Calculated properties

rVV10 run on Sn4PtS3Se7 in Cm finished: volume = 25 Å³/atom
DFT (PBEsol) run on Sr5Pb3F in Fmmm finished: density of states within about 0.4 eV of the Fermi level = 0.589 states/eV per atom
DFT (PBEsol) run on (001)-oriented CoGa2 surface in Cmcm, 6.9 Å slab finished: work function = 4.5 eV
DFT (PBEsol) run on Cd2Hg2SSe3 in R3m, P atom occupying a Se lattice site (next to 3 Cd and 1 Hg), 1 in every 12 substituted finished: substitution energy = 1.7 eV
PET-MAD-S 1.6 (machine-learned potential) run on ordered GaAs0.6Sb0.4 in I-4m2, neutral Sb vacancy defect, 30-atom host supercell, chemical potentials taken from the elemental phases finished: formation energy = 2.9 eV
r2SCAN meta-GGA run on (001)-oriented UCuO4 surface in P21/c, 11.4 Å slab finished: density of states within about 0.2 eV of the Fermi level = 0.591 states/eV per atom
DFT-LDA run on MnFe4Ni in Amm2, (010) surface, 5.7 Å film finished: density of states within about 0.2 eV of the Fermi level = 1.374 states/eV per atom, spin polarisation near the Fermi level = -18.54 %, largest spin moment on one atom = 3.895 μB
r2SCAN-L run on ordered InAs0.5Sb0.5 in Pm, Sn atom occupying a Sb lattice site (site 3 of 3), 1 in every 6 substituted (remark: doubtful: it includes the strain energy of another functional's geometry) finished: substitution energy = 0.9 eV
HSE06 hybrid DFT run on (110)-oriented full-Heusler Sr2AuBi surface, 11.1 Å slab finished: electron affinity = 2.7 eV
HSE06 hybrid DFT run on MgLa2Ni3Sb4 in P-4m2, neutral Mg-on-Sb antisite (site 3 of 3), 30-atom cell, from the pure elements (remark: doubtful: it includes the strain energy of another functional's geometry) finished: formation energy = 2.3 eV
MS-PBEl run on ZrPdSi in P31m, Al atom occupying a Si lattice site (next to 6 Pd and 3 Zr), 1 in every 9 substituted (remark: doubtful: it includes the strain energy of another functional's geometry) finished: substitution energy = 0.3 eV
GLLB-SC run on niobium pentoxide (Nb2O5) in C2/m (remark: doubtful: a label or description may not fit the structure that was computed) finished: electron effective mass = 0.94 m_e [experiment: Nb2O5 (α): electron mass 4 m_e (oxygen-deficient, n-type, Seebeck effect)]
DFT (PBEsol) run on PtSTe in P21/m, neutral S-on-Pt antisite, simulation box of 24 atoms finished: mean outward shift of the defect site's first shell of neighbours = 0.125 Å, largest shift of a host atom = 0.357 Å
MS-PBEl run on La2ScTe2S2 in I4/mmm finished: density of states within about 0.2 eV of the Fermi level = 0.615 states/eV per atom
PET-OMat-S (machine-learned potential) run on ScTlGeCl6 in P312 finished: volume = 31 Å³/atom
rSCAN run on Pb7S5Se2 in R-3m, neutral Pb vacancy defect (site 3 of 4), 42-atom host supercell, chemical potentials taken from the elemental phases (remark: doubtful: it includes the strain energy of another functional's geometry) finished: formation energy = 2.5 eV
HISS run on gold (Au) in Im-3m, substitutional Y atom, 1 in every 32 substituted finished: density of states within about 0.4 eV of the Fermi level = 0.211 states/eV per atom
PBEsol+DMFT run on SrCu7O12 in Im-3, Ni atom occupying a Cu lattice site (4-fold site), 1 in every 14 substituted finished: largest lasting moment of a d shell in the paramagnet = 1.161 μB, largest instantaneous moment of a d shell = 1.536 μB
HSEsol run on VGe2 in I4/mmm finished: density of states within about 0.2 eV of the Fermi level = 0.318 states/eV per atom, mean Fermi velocity = 6.581 10⁵ m/s
PET-OMat-S (machine-learned potential) run on LaCoIrGe2 in I-4m2 finished: bulk modulus = 114 GPa
r2SCAN meta-GGA run on silica (SiO2) in P1, neutral O vacancy defect (site 7 of 8), supercell of 24 atoms, under silicon-rich conditions finished: formation energy = 1.6 eV
DFT-LDA run on TaMoTe4 in Pmn21 (remark: doubtful: it includes the strain energy of another functional's geometry) finished: formation energy = -0.3 eV/atom
r2SCAN meta-GGA run on AuAg2 in Immm, (100) surface, 5.7 Å film finished: mean distance to the nearest neighbour = 2.806 Å, distance between the film's outermost nuclei = 4.171 Å, shortest distance between two atoms = 2.804 Å
mBEEF run on (010)-oriented CoPTe surface in P21/c, 5.8 Å slab finished: ionization potential = 5.2 eV
DFT (PBEsol) run on TiAg2 in P6/mmm (remark: without LO-TO splitting) finished: highest zone-center phonon = 199 cm-1
r2SCAN meta-GGA run on Cd4As7P in P1 finished: formation energy = -0.1 eV/atom
DFT (PBEsol) run on 9R-barium ruthenate in R-3m, F atom occupying an O lattice site (site 2 of 2), 1 in every 18 substituted finished: density of states within about 0.4 eV of the Fermi level = 0.546 states/eV per atom
DFT (PBEsol) run on NbS in P3m1, Cu substituting for Nb, 1 in 18 finished: substitution energy = 1.6 eV
rev-vdW-DF2 run on Sc2NiAl8 in P4/mmm, Lu atom occupying a Sc lattice site, 1 in every 8 substituted finished: density of states within about 0.4 eV of the Fermi level = 0.328 states/eV per atom
DFT (PBEsol) run on MgRh2PdB in P2/m, Au atom occupying a Pd lattice site, 1 in every 6 substituted finished: density of states within about 0.4 eV of the Fermi level = 0.731 states/eV per atom
r2SCAN+D3(BJ)-ATM+SOC run on ScPt2Zn2Ga2 in R-3m, neutral Ga-on-Pt antisite, 28-atom host supercell, chemical potentials taken from the elemental phases (remark: doubtful: it includes the strain energy of another functional's geometry) finished: formation energy = 1.3 eV
r2SCAN+SOC run on MgHfSb in P4/nmm, (001) surface, 14.7 Å film finished: work function = 3.8 eV